DFT results

Formula  Symmetry  Case  Theory  Remark  Result
dittmarite-type KH2NiPO5(100) surface  -  5.5 Å thick film  DFT (r2SCAN)  -  valence band maximum below the vacuum level 5.43 eV
SrSiV2O8  P-3, trigonal  -  DFT (r2SCAN)  doubtful  harmonic average of the effective mass of holes over crystal directions 1.844 m₀
Hf2ZrTi5N8  R3m, rhombohedral  W atom occupying a Ti lattice site (site 5 of 5), dopant: W, 6.67%  r2SCAN+SOC  -  density of states N(E) averaged over approximately EF ± 0.4 eV 0.379 states/eV per atom
η-Fe5Si3  -  Ti atom occupying a Fe lattice site (15-fold site), 1 out of 20  DFT (r2SCAN)  -  density of states N(E) averaged over approximately EF ± 0.4 eV 0.556 states/eV per atom; spin polarization near the Fermi level -38.90 %; net magnetic moment of the simulation cell (spin only) 36.34 μ_B; highest spin magnetic moment among all atomic sites 2.891 μ_B
Pt5NiGeSi2  I-4m2  -  DFT (r2SCAN)  -  average volume per atom 15.4 Å³/atom
Fe5O8  -  (110) film, about 10 Å thick  DFT-PBEsol  -  WF 5.58 eV
PbGeI4  C2/m, monoclinic  two-dimensional crystal, 4-layer  TM  -  CBM depth below vacuum 3.82 eV
Pb2SnS2Te(11-20) surface  P-3m1, trigonal  8.5 Å thick film  DFT (LDA)  -  CBM depth below vacuum 3.78 eV
Y5CN4(11-20) surface  R-3m, rhombohedral  6.9 Å thick film  HISS  doubtful  calculated Eg (direct) 0.987 eV
Fe5Co3Pd2(101) surface  P4/mmm, tetragonal  5.4 Å thick film  DFT (r2SCAN)  -  density of states N(E) averaged over approximately EF ± 0.2 eV 0.531 states/eV per atom; spin polarization near the Fermi level -50.10 %
HfZr3O8  C222  neutral Zr vacancy (site 1 of 2), 36-atom cell  hybrid DFT (HSE06)  -  calculated largest Eg near the Fermi energy 2.903 eV; calculated highest occupied to lowest unoccupied eigenvalue gap 2.221 eV; net magnetic moment of the simulation cell (spin only) 4 μ_B; highest spin magnetic moment among all atomic sites 0.763 μ_B
Ca2HfThBr12  Pmm2  neutral Br vacancy (site 8 of 8), 32-atom cell, from the pure elements  r2SCAN+rVV10  doubtful: it includes the strain energy of another functional's geometry  E_form 3.18 eV
BaMgO2(001) surface  Pnma, orthorhombic  12.0 Å thick film  DFT (r2SCAN)  -  CBM depth below vacuum 1.50 eV
Co12Al11CdSi6  P31m, trigonal  -  HSE12s  -  density of states N(E) averaged over approximately EF ± 0.4 eV 0.452 states/eV per atom
Zr4N4At3I  Fmm2  -  HSE06+D3  -  excess enthalpy over a mechanical mixture of Pmmn ZrNAt and Pmmn ZrNI -0.088 meV/atom
MgLaPd2(10-10) surface  R-3m, rhombohedral  7.8 Å thick film  optB88-vdW  -  WF 2.88 eV